Formula, System, Method, Remark, Result
bare Mo(110), "reaction MoCl5 → MoCl5* (between the inhibitors) at a full inhibitor layer of butylamine (bound by BuNH2 → C4H10N* + ½ H2; 5.9 per nm²), less one molecule per cell,, 1.54 nm² cell, gas at 10 Pa", transition-state theory on optB88-vdW//r²SCAN+rVV10, "not checked against measurements; from a constrained structure, not a true saddle; the adsorbed precursor is ionized, so this holds only at about one per cell; the top may be a constrained point on the way into the layer; with estimated vibrations", "base-10 logarithm of the per-site net rate in s⁻¹ at 250 °C, assuming no competing reactions 4.0; base-10 logarithm of the per-site net rate in s⁻¹ at 400 °C, assuming no competing reactions 4.1; base-10 logarithm of the per-site net rate in s⁻¹ at 550 °C, assuming no competing reactions 4.0"
amorphous Si₃N₄ with 4.3×10¹⁴ cm⁻² NH₂ and 4.3×10¹⁴ cm⁻² NH, "reaction [C2H3O2]* + HfCp2Me2 → Me* + [C2H3O2]Hf(C5H5)2Me (HfCp2Me2 = bis(cyclopentadienyl)dimethylhafnium) at a full inhibitor layer of acetic acid (bound by AcOH + NH2* → C2H3O2* + NH3; 4.3 per nm²), 1.16 nm² cell, gas at 10 Pa", transition-state theory on optB88-vdW//r²SCAN+rVV10, "not checked against measurements; from a constrained structure, not a true saddle; its edge-sharing tetrahedra may be unusually reactive; one patch of a glass that a learned potential made; other bonds change too; the slab has a lower form; the true top may be higher; with estimated vibrations", "base-10 logarithm of the per-site net rate in s⁻¹ at 150 °C, assuming no competing reactions -20.9; base-10 logarithm of the per-site net rate in s⁻¹ at 250 °C, assuming no competing reactions -17.5; base-10 logarithm of the per-site net rate in s⁻¹ at 350 °C, assuming no competing reactions -15.2"
clean copper (111) surface, "reaction C2H5S* → C2H4 + SH* at a full inhibitor layer of ethanethiol (bound by EtSH → C2H5S* + ½ H2; 6.1 per nm²), 1.48 nm² cell", transition-state theory on optB88-vdW//r²SCAN+rVV10, r2SCAN+rVV10 missed its lab check on layers' densities and losses; with estimated vibrations, "base-10 logarithm of the per-site net rate in s⁻¹ at 150 °C, assuming no competing reactions -5.0; base-10 logarithm of the per-site net rate in s⁻¹ at 250 °C, assuming no competing reactions -1.5; base-10 logarithm of the per-site net rate in s⁻¹ at 350 °C, assuming no competing reactions 0.8; base-10 logarithm of the per-site net rate in s⁻¹ at 450 °C, assuming no competing reactions 2.6"
amorphous MoO3 with 4.1 OH per nm² (a model of molybdenum's native oxide), "reaction O-H* + Ru(tmm)(CO)3 → O-Ru(CO)3(tmm·H)* (Ru(tmm)(CO)3 = tricarbonyl(trimethylenemethane)ruthenium) at a full inhibitor layer of 3-hexyne (bound by hexyne + H* → C6H11*; 2.7 per nm²), 1.46 nm² cell, gas at 10 Pa", transition-state theory on rev-vdW-DF2//r²SCAN+rVV10, "not checked against measurements; a structure isn't fully relaxed; from a constrained structure, not a true saddle; one patch of a glass that a learned potential made; the product can fall back, so it assumes a further step that takes 1 s; with estimated vibrations", "base-10 logarithm of the per-site net rate in s⁻¹ at 150 °C, assuming no competing reactions -21.9; base-10 logarithm of the per-site net rate in s⁻¹ at 250 °C, assuming no competing reactions -20.2; base-10 logarithm of the per-site net rate in s⁻¹ at 350 °C, assuming no competing reactions -19.1"
amorphous Ta₂O₅ surface with an OH density of 4.7 nm⁻², "reaction O-[C3H9Si]* + HfCl4 → O-HfCl3* + [C3H9Si]Cl at a full inhibitor layer of (dimethylamino)trimethylsilane (bound by SiMe3(NMe2) + H* → SiC3H9* + C2H7N; 3.9 per nm²), less one molecule per cell,, 1.27 nm² cell, gas at 10 Pa", transition-state theory on r²SCAN+rVV10, not checked against measurements; one patch of a glass that a learned potential made; the slab has a lower form; with estimated vibrations, "base-10 logarithm of the per-site net rate in s⁻¹ at 150 °C, assuming no competing reactions -14.8; base-10 logarithm of the per-site net rate in s⁻¹ at 250 °C, assuming no competing reactions -12.1; base-10 logarithm of the per-site net rate in s⁻¹ at 350 °C, assuming no competing reactions -10.2"
amorphous SiO₂ surface with an OH density of 4.1 nm⁻², "reaction O-H* + RuO4 → O-RuO3(OH)* at a full inhibitor layer of methanesulfonic acid (bound by MeSO3H + OH* → CH3SO3* + H2O; 3.4 per nm²), less one molecule per cell,, 1.45 nm² cell, gas at 10 Pa", transition-state theory on HSE06-D3(BJ)//r²SCAN+rVV10, "not checked against measurements; one patch of a glass that a learned potential made; the product can fall back, so it assumes a further step that takes 1 s; the slab has a lower form; with estimated vibrations", "base-10 logarithm of the per-site net rate in s⁻¹ at 150 °C, assuming no competing reactions -21.7; base-10 logarithm of the per-site net rate in s⁻¹ at 250 °C, assuming no competing reactions -19.9; base-10 logarithm of the per-site net rate in s⁻¹ at 350 °C, assuming no competing reactions -18.6"
bare Ru(0001), "reaction Hf(NEtMe)4 → C12H31HfN4* + H* (by C-H scission; Hf(NEtMe)4 = tetrakis(ethylmethylamido)hafnium), 1.01 nm² cell, gas at 10 Pa", transition-state theory on optB88-vdW//r²SCAN+rVV10, r2SCAN+rVV10 missed its lab check on sticking probabilities; crowded by its periodic images, "base-10 logarithm of the per-site net rate in s⁻¹ at 150 °C, assuming no competing reactions 4.1; base-10 logarithm of the per-site net rate in s⁻¹ at 250 °C, assuming no competing reactions 4.1; base-10 logarithm of the per-site net rate in s⁻¹ at 350 °C, assuming no competing reactions 4.0; base-10 logarithm of the per-site net rate in s⁻¹ at 450 °C, assuming no competing reactions 4.0"
clean (100) surface of TiN, "reaction [CH3O]* + Mo(NtBu)2(NMe2)2 → NMe2* + [CH3O]Mo(NtBu)2(NMe2) (Mo(NtBu)2(NMe2)2 = bis(tert-butylimido)bis(dimethylamido)molybdenum) at a full inhibitor layer of trimethoxy(propyl)silane (bound by Si(nPr)(OMe)3 → SiC5H13O2* + CH3O*; 1.7 per nm²), 1.78 nm² cell, gas at 10 Pa", transition-state theory on rev-vdW-DF2//r²SCAN+rVV10, not checked against measurements; a higher saddle may lie on the way; an unconfirmed saddle; its electronic state is in doubt; with estimated vibrations, "base-10 logarithm of the per-site net rate in s⁻¹ at 150 °C, assuming no competing reactions -24.1; base-10 logarithm of the per-site net rate in s⁻¹ at 250 °C, assuming no competing reactions -20.9; base-10 logarithm of the per-site net rate in s⁻¹ at 350 °C, assuming no competing reactions -18.7"
amorphous Al₂O₃ surface with an OH density of 7.2 nm⁻², "reaction O-H* + MoCp2H2 → O-MoH2(C5H5)* + CpH (MoCp2H2 = bis(cyclopentadienyl)dihydridomolybdenum) at a full inhibitor layer of acetylacetone (enol) (bound by Hacac + OH* → C5H7O2* + H2O; 3.6 per nm²), 1.11 nm² cell, gas at 10 Pa", transition-state theory on HSE06-D3(BJ)//r²SCAN+rVV10, "not checked against measurements; from a constrained structure, not a true saddle; one patch of a glass that a learned potential made; the final products' energy is unknown; the slab has a lower form; with estimated vibrations", "base-10 logarithm of the per-site net rate in s⁻¹ at 150 °C, assuming no competing reactions -53.5; base-10 logarithm of the per-site net rate in s⁻¹ at 250 °C, assuming no competing reactions -43.4; base-10 logarithm of the per-site net rate in s⁻¹ at 350 °C, assuming no competing reactions -36.6"
bare W(110), "reaction [C4H10N]* + MoCl5 → Cl* + [C4H10N]MoCl4* at a full inhibitor layer of butylamine (bound by BuNH2 → C4H10N* + ½ H2; 6.1 per nm²), less one molecule per cell,, 1.48 nm² cell, gas at 10 Pa", transition-state theory on r²SCAN+rVV10, "not checked against measurements; from a constrained structure, not a true saddle; the adsorbed precursor is ionized, so this holds only at about one per cell; the rate leaves out the wait in a deeper state, so may be far too fast; the top may be a constrained point on the way into the layer; with estimated vibrations", "base-10 logarithm of the per-site net rate in s⁻¹ at 250 °C, assuming no competing reactions 4.1; base-10 logarithm of the per-site net rate in s⁻¹ at 400 °C, assuming no competing reactions 4.1; base-10 logarithm of the per-site net rate in s⁻¹ at 550 °C, assuming no competing reactions 4.0"
amorphous HfO2 with 6.7 OH per nm², "reaction [C4H9O3P]H* + HfCp(NMe2)3 → [C4H9O3P]Hf(C5H5)(NMe2)2* + HNMe2 (HfCp(NMe2)3 = (cyclopentadienyl)tris(dimethylamido)hafnium) at a full inhibitor layer of butylphosphonic acid (bound by BuPO3H2 + OH* → PC4H10O3* + H2O; 3.3 per nm²), less one molecule per cell,, 1.19 nm² cell, gas at 10 Pa", transition-state theory on optB88-vdW//r²SCAN+rVV10, "not checked against measurements; from a constrained structure, not a true saddle; one patch of a glass that a learned potential made; with estimated vibrations", "base-10 logarithm of the per-site net rate in s⁻¹ at 150 °C, assuming no competing reactions 3.2; base-10 logarithm of the per-site net rate in s⁻¹ at 250 °C, assuming no competing reactions 2.5; base-10 logarithm of the per-site net rate in s⁻¹ at 350 °C, assuming no competing reactions 1.0"
bare (100)-oriented Si surface reconstructed into a p(2×2) pattern of tilted dimers, "reaction SiH3Cl → SiH3* + Cl*, 1.18 nm² cell, gas at 10 Pa", transition-state theory on HSE06-D3(BJ)//r²SCAN+rVV10, r2SCAN+rVV10 missed its lab check on sticking probabilities; a lower path may exist; with estimated vibrations, "base-10 logarithm of the per-site net rate in s⁻¹ at 150 °C, assuming no competing reactions 4.4; base-10 logarithm of the per-site net rate in s⁻¹ at 250 °C, assuming no competing reactions 4.1; base-10 logarithm of the per-site net rate in s⁻¹ at 350 °C, assuming no competing reactions 3.7; base-10 logarithm of the per-site net rate in s⁻¹ at 450 °C, assuming no competing reactions 3.3"